Calculated properties

dielectric-dependent range-separated hybrid r²SCAN run on two adjacent Se vacancies across the layer in suspended single-layer 1T-SnSe2 (remark: such values missed their lab check) finished: double donor level (+2/+1) above E_v = 0.57 eV, double donor level (+2/+1) below E_c = 1.79 eV, ε(+2/+1) vs. vacuum = -6.48 eV, donor level (+1/0) above E_v = 1.16 eV, donor level (+1/0) below E_c = 1.20 eV, ε(+1/0) vs. vacuum = -5.88 eV
HSE06 hybrid DFT run on bromellite (BeO), Mo_{Be} (remark: less sure for a partly filled d or f shell; the host's gap may be too narrow) finished: acceptor level (0/−1) above E_v = 6.81 eV, acceptor level (0/−1) below E_c = 2.75 eV, double acceptor level (−1/−2) above E_v = 8.24 eV, double acceptor level (−1/−2) below E_c = 1.33 eV, triple acceptor level (−2/−3) above E_v = 8.48 eV, triple acceptor level (−2/−3) below E_c = 1.09 eV
rev-vdW-DF2 run on substitutional W–S vacancy complex, with W at the Mo site, in freestanding monolayer 2H-MoS2 (remark: such values missed their lab check) finished: acceptor level (0/−1) above E_v = 1.62 eV, acceptor level (0/−1) below E_c = 0.10 eV, ε(0/-1) vs. vacuum = -4.54 eV
HSE06 hybrid DFT run on ZrO2 in Pca21, interstitial Au (remark: a lower state may be missing; spin-orbit coupling matters here, and is left out; the carriers may be the host's own; less sure for a partly filled d or f shell; a charge may not be stable; the host's gap may be too narrow; this method missed its lab check) finished: transition level (+4/+3) above E_v = 0.44 eV, transition level (+4/+3) below E_c = 5.09 eV
DD-r²SCAN run on GaN, Rh_{i}, spin-polarized, total moment 1 μB at charge state 0 and 0 μB at charge state -1, not the lowest-energy structure but a metastable one at charge state 0 finished: acceptor level (0/−1) above E_v = 2.77 eV, acceptor level (0/−1) below E_c = 0.92 eV
DD-RSH-CAM + a hydrogenic model with r²SCAN's band mass run on GaAs, K_{i} (remark: a lower state may be missing; spin-orbit coupling matters here, and is left out; this method missed its lab check) finished: donor level (+1/0) above E_v = 1.57 eV, donor level (+1/0) below E_c = 0.00 eV
HSE06 hybrid DFT run on MgAl2O4 spinel in Fd-3m, La on Al's site (remark: less sure for a partly filled d or f shell; the host's gap may be too narrow) finished: donor level (+1/0) above E_v = 0.51 eV, donor level (+1/0) below E_c = 6.67 eV
dielectric-dependent range-separated hybrid r²SCAN run on adsorbed O atom (O_ad) on free-standing monolayer 1T-PtS2 (remark: the defect holds the carrier little better than the perfect sheet does; a charge is only barely stable; such values missed their lab check) finished: acceptor level (0/−1) above E_v = 3.02 eV, acceptor level (0/−1) below E_c = 0.14 eV, ε(0/-1) vs. vacuum = -4.25 eV
DD-RSH-CAM run on trigonal YOF, Mo_{i} (remark: a lower state may be missing; less sure for a partly filled d or f shell; the host's gap may be too wide; this method missed its lab check) finished: donor level (+1/0) above E_v = 6.91 eV, donor level (+1/0) below E_c = 1.61 eV
HSE06 hybrid DFT run on Ge, W_{Ge} (remark: an unsure finite-size correction; spin-orbit coupling matters here, and is left out; less sure for a partly filled d or f shell; a charge may not be stable; this method missed its lab check) finished: acceptor level (0/−1) above E_v = 0.70 eV, acceptor level (0/−1) below E_c = 0.06 eV
DD-RSH-CAM run on GaAl7N8 in Cm, Ru_{Ga}, ordered alloy (remark: less sure for a partly filled d or f shell) finished: triple donor level (+3/+2) above E_v = 0.31 eV, triple donor level (+3/+2) below E_c = 5.67 eV, double donor level (+2/+1) above E_v = 1.18 eV, double donor level (+2/+1) below E_c = 4.80 eV, donor level (+1/0) above E_v = 3.20 eV, donor level (+1/0) below E_c = 2.78 eV
r2SCAN meta-GGA run on an extra La atom in hydrogenated amorphous silicon nitride (SiN:H) with 20% H, mean over cells' lowest sites (remark: not checked against measurements; the glass is a bond-switching model; the guest binds to a flaw of the glass in some cells) finished: transition level (+3/+1) above E_v = 0.75 eV
HSE06 hybrid DFT run on sapphire (Al2O3), N_{O}–N_{O} pair, global-minimum configuration found for each charge state (remark: not checked against measurements) finished: double donor level (+2/+1) above E_v = 2.10 eV, linear pressure coefficient of ε(+2/+1) − E_VBM = -17 meV/GPa, pressure coefficient of the (+2/+1) transition level relative to the conduction band, as depth below the CBM = 68 meV/GPa
r²SCAN with HSE06 band edges run on ceria (CeO2) in Fm-3m, W_{i} (remark: a lower state may be missing; spin-orbit coupling matters here, and is left out; less sure for a partly filled d or f shell; r2SCAN misplaces the host's 4f levels; an unsure finite-size correction; the host's gap may be too narrow) finished: transition level (+6/+4) above E_v = 1.44 eV, transition level (+6/+4) below E_c = 2.19 eV
DD-r²SCAN run on alpha-quartz SiO2 in P3221, Se_{O}, global-minimum configuration found for each charge state (remark: not checked against measurements) finished: donor level (+1/0) above E_v = 3.77 eV, linear pressure coefficient of ε(+1/0) − E_VBM = 65 meV/GPa, pressure coefficient of the (+1/0) transition level relative to the conduction band, as depth below the CBM = 64 meV/GPa
rev-vdW-DF2 run on substitutional Hf–Se vacancy complex, with Hf at the W site, in freestanding monolayer 2H-WSe2 (remark: such values missed their lab check) finished: donor level (+1/0) above E_v = -0.28 eV, donor level (+1/0) below E_c = 1.88 eV, ε(+1/0) vs. vacuum = -5.59 eV, acceptor level (0/−1) above E_v = 0.48 eV, acceptor level (0/−1) below E_c = 1.12 eV, ε(0/-1) vs. vacuum = -4.83 eV
G0W0 from r²SCAN + r²SCAN+rVV10 relaxation energies run on AlSb, P_{i} (remark: a lower state may be missing; spin-orbit coupling matters here, and is left out; a charge may not be stable; not converged with the cell's size; not checked against measurements) finished: donor level (+1/0) above E_v = 0.76 eV, acceptor level (0/−1) above E_v = 0.77 eV
r2SCAN meta-GGA run on sinoite (Si2N2O), Fe_{Si}, global-minimum configuration found for each charge state (remark: not checked against measurements) finished: double acceptor level (−1/−2) above E_v = 4.27 eV, linear pressure coefficient of ε(-1/-2) − E_VBM = 27 meV/GPa, pressure coefficient of the (-1/-2) transition level relative to the conduction band, as depth below the CBM = 39 meV/GPa
DD-r²SCAN run on 4H-SiC in P63mc, B_{C}–Va_{C} pair, global-minimum configuration found for each charge state (remark: not checked against measurements) finished: acceptor level (0/−1) above E_v = 2.25 eV, linear pressure coefficient of ε(0/-1) − E_VBM = -4 meV/GPa, pressure coefficient of the (0/-1) transition level relative to the conduction band, as depth below the CBM = 7 meV/GPa
r²SCAN+rVV10+SOC run on adsorbed Ti atom (Ti_ad) on free-standing monolayer 1T-ZrS2 (remark: such values missed their lab check) finished: acceptor level (0/−1) above E_v = 1.50 eV, acceptor level (0/−1) below E_c = 0.00 eV, ε(0/-1) vs. vacuum = -5.26 eV, double acceptor level (−1/−2) above E_v = 1.77 eV, double acceptor level (−1/−2) below E_c = -0.28 eV, ε(-1/-2) vs. vacuum = -4.98 eV
r²SCAN+rVV10 with HSE06 band edges run on cristobalite-like GeSe2 in I-42d, W_{Ge} (remark: spin-orbit coupling matters here, and is left out; less sure for a partly filled d or f shell; a charge may not be stable) finished: double donor level (+2/+1) above E_v = 0.21 eV, double donor level (+2/+1) below E_c = 2.17 eV
HSE06 hybrid DFT run on HfZrO4 in Pc, Co on Hf's site, net spin 3 μB at charge -2 and 2 μB at charge -3 (remark: the host itself traps this carrier about as well) finished: triple acceptor level (−2/−3) above E_v = 5.48 eV, triple acceptor level (−2/−3) below E_c = 0.14 eV
HISS run on HfSiO4 in I41/amd, Va_{Si}, spin-polarized, total moment 1 μB at charge state -3 and 0 μB at charge state -4, not the lowest-energy structure but a metastable one at charge state -4 (remark: one charge is never the lowest (negative U); this method missed its lab check) finished: transition level (−3/−4) above E_v = 3.80 eV, transition level (−3/−4) below E_c = 4.41 eV
r²SCAN with HSE06 band edges + a hydrogenic model with r²SCAN's band mass run on zincblende CdS in F-43m, F_{S} (remark: not converged with the cell's size; this method missed its lab check) finished: donor level (+1/0) above E_v = 2.08 eV, donor level (+1/0) below E_c = 0.03 eV; vs lab value: CdS (P63mc): defect level below the conduction band 35.1 meV (for F, donor), defect level below the conduction band 35.1 meV (for F, donor, S site)
r²SCAN with HSE06 band edges run on ZnInGaO4 in R3m, W on In's site (remark: spin-orbit coupling matters here, and is left out; less sure for a partly filled d or f shell; the host's gap may be too narrow) finished: triple donor level (+3/+2) above E_v = 1.95 eV, triple donor level (+3/+2) below E_c = 1.08 eV, double donor level (+2/+1) above E_v = 2.62 eV, double donor level (+2/+1) below E_c = 0.41 eV
r²SCAN+rVV10 on r²SCAN geometries run on an extra Mg atom in amorphous MgSiO3, mean over cells' lowest sites (remark: not checked against measurements; a learned potential made the glass; a charge between them is left out, as it didn't stay on the guest) finished: transition level (+2/0) above E_v = 3.20 eV
DD-r²SCAN run on zincblende SiGe, vanadium interstitial defect, alloy with ordered site occupancies, energetically preferred defect structure taken separately for each charge (remark: the spin is unsure; not checked against measurements) finished: donor level (+1/0) above E_v = 0.86 eV, linear pressure coefficient of ε(+1/0) − E_VBM = -35 meV/GPa, pressure coefficient of the (+1/0) transition level relative to the conduction band, as depth below the CBM = 18 meV/GPa
DD-RSH-CAM run on α-AlF3 in R-3c, Y on Al's site (remark: the host's gap may be too wide) finished: donor level (+1/0) above E_v = 3.38 eV, donor level (+1/0) below E_c = 12.14 eV
r2SCAN meta-GGA run on beta-Si3N4 in P63/m, Sb on N's site, on the N site with 3 Si neighbours at a mean 1.74 Å, net spin 0 μB at charge 0 and 1 μB at charge -1 (remark: it has rearranged away from the named sites; one charge is never the lowest (negative U); this method missed its lab check) finished: acceptor level (0/−1) above E_v = 4.24 eV, acceptor level (0/−1) below E_c = 0.75 eV
HSE06 hybrid DFT run on interstitial O in amorphous In-Zn oxide (In:Zn = 1:1), at a site where it rests at charge 0 as a peroxide ion, with O bonded to In at 2.16 Å, In at 2.16 Å, and O bonded to Zn at 2.01 Å, In at 2.23 Å (remark: a learned potential made the glass; not checked against measurements, and a related check on crystals missed; one site in one model) finished: transition level (0/−2) above E_v = 1.60 eV
r²SCAN with HSE06 band edges run on hexagonal La2O3 in P-3m1, Zn_{i} (remark: a lower state may be missing; r2SCAN misplaces the host's 4f levels; the host's gap may be too narrow) finished: transition level (+2/0) above E_v = 3.54 eV, transition level (+2/0) below E_c = 1.74 eV, transition level (0/−3) above E_v = 4.67 eV, transition level (0/−3) below E_c = 0.61 eV
HSE06 hybrid DFT run on Hf on Mo's site beside a vacancy of Te in free-standing monolayer 2H-MoTe2 (remark: such values missed their lab check) finished: double acceptor level (−1/−2) above E_v = 1.29 eV, double acceptor level (−1/−2) below E_c = 0.28 eV, ε(-1/-2) vs. vacuum = -3.93 eV